Computed values

AlAuAg7GeSb (Cm) by PET-OMAD-S (machine-learned potential) -> transverse speed of sound in a polycrystal 1.446 km/s, elastic Debye temperature 188.4 K
BiRu8Y6Sb (P2/m) by PET-OMat-S (machine-learned potential) -> transverse speed of sound in a polycrystal 2.454 km/s, elastic Debye temperature 305.9 K
Sb3AsN4O4 (P1) by r2SCAN meta-GGA -> transverse speed of sound in a polycrystal 1.804 km/s, elastic Debye temperature 225.8 K
Tl2RbClBr2 (Cm) by PET-OMat-S (machine-learned potential) -> transverse speed of sound in a polycrystal 1.175 km/s, elastic Debye temperature 115.6 K